Formula	Functional	Remark	σ_GB (grain boundary energy) [J/m2]	Interfacial excess volume per unit area [Å]
(031) twin grain boundary in monoclinic HfO₂	r2SCAN	not checked against measurements	1.643	0.30